DFT (r2SCAN) predicts that Li2ScGa in Fm-3m has a magnetization M of 0.00 μB per atom.
DFT (r2SCAN) gives ScSb3S6 in Cmc21 a magnetization M of 0.00 μB per atom.
r²SCAN+rVV10 gives Sn2GeAs4 in P1 a magnetization M of 0.00 μB per atom.
r²SCAN+rVV10 predicts that NbNi3Se5 in Pmn21 has a magnetization M of 0.00 μB per atom.
DFT (r2SCAN) gives cubic Ag2O in Pn-3m a magnetization M of 0.00 μB per atom.
hybrid DFT (HSE06) gives CsMn4SbS3 in Cmcm a magnetization M of 0.00 μB per atom.
DFT (r2SCAN) gives MgW3N6 in R3m a magnetization M of 0.00 μB per atom.
DFT (r2SCAN) predicts that Cr2Th3N6 in I4/mmm has a magnetization M of 0.00 μB per atom.
r²SCAN+U gives CoFe2ScIn2AlO10 in R3m a magnetization M of 0.00 μB per atom.
DFT (r2SCAN) predicts that In7Si2 in Cmce has a magnetization M of 0.00 μB per atom.
r²SCAN+rVV10 predicts that BeGa2Te2 in Pnna has a magnetization M of 0.00 μB per atom.
r²SCAN+rVV10 predicts that Sm5Th3Sb8 in R-3m (remark: 4f moments left out) has a magnetization M of 0.00 μB per atom.